According to LC-ωPBE, oxygen vacancy near the SiO$_2$/Si(110) interface (2.6 Å into the amorphous SiO2 from interface 1, total charge 0, reaction: Si-Si + a free H atom → Si• + H-Si, or a bridge of H) (remark: one path at one site in one model; not checked against measurements) has a reactant-state energy relative to the neutral site and a H atom in vacuum of 0.22 eV, an energy of the TS with respect to the neutral site alone and an isolated hydrogen atom of 2.11 eV and a final-state energy referenced to the neutral site and a free hydrogen atom of -1.02 eV.